r²SCAN gives ZnScAlO4 (space group R3m) (remark: without LO-TO splitting) a highest-frequency Γ mode without LO–TO splitting of 708 cm^-1.
r²SCAN predicts that RbAuS (space group Cmcm, #63) (remark: without LO-TO splitting) has a highest-frequency Γ mode without LO–TO splitting of 325 cm^-1.
DD-r²SCANH predicts that TiNF (space group P21/c) has a theoretical E_gap of 2.4 eV.
HSE06 gives Sc5Al3O12 (space group Ia-3d, #230) a theoretical E_gap of 5.6 eV.
r²SCAN gives Li2MgPb3 (space group P4/mmm) (wavelength: 413, thickness: 10) a b* color value (+ yellow, − blue) of 18, a C* of 19, a solar absorptance α_s (flat surface) of 11 %, a T_vis (daylight, 10 nm thick film) of 46 %, a photon-energy span of the hyperbolic band of 0.00 eV and a polarization-dependent reflectance difference (413 nm) of 9 points.
GGA-PBEsol predicts that ordered Hf0.5Zr0.5 (space group P-6m2, #187) has a square-wire resistivity ρ (w = 8 nm, T = 300 K) of 46.1 micro-ohm cm.
r²SCAN gives KLiHfTe3 (space group Pnma, #62) a static k value of 19.
HSE06 gives CaMgZnP2 (space group P3m1) a formation enthalpy of -0.9 eV/atom.
r²SCAN predicts that RbPd4Ge3 (space group P4/mmm, #123) has a mass per unit volume of 7.21 g/cc, an atomisation energy per atom of 3.95 eV/atom and a N(E_F) of 0.379 per eV per atom.
r²SCAN+rVV10 predicts that PbZn2PI3 (space group Pm, #6) has a formation enthalpy of -0.5 eV/atom.
rev-vdW-DF2 predicts that PbZrTe (space group P4/nmm, #129) has a formation enthalpy of -0.5 eV/atom.
GGA-PBE predicts that NaTiSb (space group P4/nmm, #129) has a magnetization M of 0.3 μ_B/atom.
r²SCAN+rVV10 predicts that In2SnGeSe2 (space group R3m, #160) has a magnetization M of 0.0 μ_B/atom.
r²SCAN gives sodium orthovanadate (space group P-43m, #215) a maximum electromechanical coupling coefficient k_t² of 8.2 %, a maximum longitudinal piezoelectric coefficient d_33 of 12.7 pC/N, a highest longitudinal piezoelectric stress constant of 0.58 C m⁻², a maximum effective transverse piezoelectric coefficient e31,f of 0.59 C m⁻², a highest longitudinal piezoelectric g constant of 232.2 mV m/N and a maximum piezoelectric energy-harvesting FOM (e31,f)²/(ε_0ε_r) of 7.1 GPa.
PBEsol with the coupling to phonons predicts that D022 Pd3Tl has an electronic specific heat coefficient γ of 3.96 mJ/(mol K²).
the Bethe-Salpeter equation (on r²SCAN's bands) gives alpha-zirconium nitride bromide a Bethe-Salpeter binding energy E_b of the first singlet exciton of 0.298 eV, an energy of the first bright exciton relative to the lowest singlet exciton of 0.000 meV, a total oscillator strength of the first bright excitonic transition of 0.53 per nm³ and a lowest bright exciton oscillator strength for optimally polarised light of 1.6 per nm³.